DFT results

ZnSn7O8 (R3) was studied in TASK, where its calculated difference between the minimum direct gap and the fundamental gap with the TASK functional equals 0.00 eV. Within TASK, RaSc2O4 (Pnma) is found to have a calculated difference between the minimum direct gap and the fundamental gap with the TASK functional of 0.00 eV. Li2TiO2 (R3m) was studied in TASK, where its calculated difference between the minimum direct gap and the fundamental gap with the TASK functional equals 0.46 eV. Within TASK, Sr3AgHBrF3 (Imm2) is found to have a calculated difference between the minimum direct gap and the fundamental gap with the TASK functional of 0.35 eV. Within TASK, BaLu2O4 (Pnma) is found to have a calculated difference between the minimum direct gap and the fundamental gap with the TASK functional of 0.00 eV. Within TASK, NaCa2Lu2AsS4 (C2/m) is found to have a calculated difference between the minimum direct gap and the fundamental gap with the TASK functional of 0.25 eV. CdScInO4 (Pnma) was studied in TASK, where its calculated difference between the minimum direct gap and the fundamental gap with the TASK functional equals 0.00 eV. Within TASK, Be5H2Se4 (I-4) is found to have a calculated difference between the minimum direct gap and the fundamental gap with the TASK functional of 0.41 eV. Within TASK, TiSnO3 (I4/m) is found to have a calculated difference between the minimum direct gap and the fundamental gap with the TASK functional of 0.00 eV. LuCuO2 (R-3m) was studied in TASK, where its calculated difference between the minimum direct gap and the fundamental gap with the TASK functional equals 0.28 eV. lithium borocarbide (LiBC) (P6_3/mmc) was studied in TASK, where its calculated difference between the minimum direct gap and the fundamental gap with the TASK functional equals 0.77 eV. Within TASK, InO(NO3) (I-4) is found to have a calculated difference between the minimum direct gap and the fundamental gap with the TASK functional of 0.06 eV.